* trigonal LaScIr₂Ga₂ (space group P-3m1, #164): DFT (r2SCAN) electrons per atom (filled shells, La 5d) 2.0, band centre from the Fermi level (filled shells, La 5d) -2.38 eV, electrons per atom (filled shells, La 4f) 0.2, band centre from the Fermi level (filled shells, La 4f) -1.56 eV, electrons per atom (filled shells, Sc 3d) 1.8, band centre from the Fermi level (filled shells, Sc 3d) -2.51 eV